Simulation summary

Fe, (110) film, about 10 Å thick, with Co for the outermost Fe by DFT (PBE) -> density of states within about 0.2 eV of the Fermi level 0.922 states/eV per atom, spin polarisation near the Fermi level -42.71 %, largest spin moment on one atom 2.565 μB
Td-tantalum iridium telluride, 2D form, 2-layer-thick film by PBE+D3(BJ) -> work function 4.3 eV
L12 Fe3Pd, (111) slab, 8.6 Å thick layer by r2SCAN meta-GGA (remark: doubtful: it includes the strain energy of another functional's geometry) -> surface energy 2.0 J/m2
W3MoO8 in Imm2 by PBE+D3(BJ) -> volume 12 Å³/atom
rutile tin dioxide, neutral oxygen vacancy, 24 atoms/cell by DFT (PBEsol) -> mean outward shift of the defect site's first shell of neighbours -0.061 Å, largest shift of a host atom 0.078 Å
iron monoaluminide, thin (110)-oriented layer, with a thickness of about 8 Å by DFT (PBEsol) -> lattice constant a 2.845 Å, lattice constant b 4.024 Å, mean distance to the nearest neighbour 2.475 Å, height between the outermost atoms 6.533 Å
Si7C in P-43m, neutral interstitial copper atom, supercell of 32 atoms, under silicon-rich conditions by DFT (PBE) -> defect formation energy 0.8 eV
HfNbS4 in P2/m, 2D form, 1L by DFT (PBE) -> density of states within about 0.2 eV of the Fermi level 0.408 states/eV per atom
YSc2N3 in P-3m1, neutral yttrium vacancy, 36-atom supercell, elemental reference states by DFT (PBEsol) -> defect formation energy 8.7 eV
In2Ga4PSb5 in Pm by DFT-LDA -> energy of formation -0.1 eV/atom
Al2AsSb in R3m, (11-20) slab, 4.2 Å thick layer by DFT (PBEsol) -> ionization energy 5.4 eV
MgSb2O6 in P42/mnm, neutral O vacancy (site 2 of 2), 36-atom cell, from the pure elements by revTPSS (remark: doubtful: it includes the strain energy of another functional's geometry) -> defect formation energy 3.8 eV
TiO in P-6m2, (11-20) surface, 4.2 Å film by DFT (PBEsol) -> mean distance to the nearest neighbour 2.032 Å, distance between the film's outermost nuclei 2.670 Å, shortest distance between two atoms 1.997 Å
SnBiSbTe4 in R-3m by r2SCAN+rVV10 -> mean electron mass 0.16 m_e
CdZnSSe in Pmm2, subjected to +2% equibiaxial strain parallel to (010), a {100} plane of the underlying tetragonal lattice by DFT (PBE) -> lattice constant a 4.059 Å, lattice constant b 4.156 Å, lattice constant c 6.004 Å
molybdomenite (lead selenite), 2D form, 1L by r2SCAN+rVV10 (remark: doubtful) -> mean electron mass 1.32 m_e